{"compound": "oxygen interstitial (O_i) in a-InGaZnO₄ quenched at a rate of 3 K/ps", "system": "charge -1, with O bonded to Ga at 1.93 Å, In at 2.24 Å", "method": "r²SCAN", "remark": "a learned potential made the glass", "net Bader charge of that oxygen atom [e]": -0.87}
{"compound": "O interstitial in amorphous In-Ga-Zn-O (In:Ga:Zn = 3:1:1)", "system": "charge -1, with O bonded to In at 2.10 Å, In at 2.22 Å, In at 2.25 Å", "method": "r²SCAN", "remark": "a learned potential made the glass", "net Bader charge of that oxygen atom [e]": -1.03}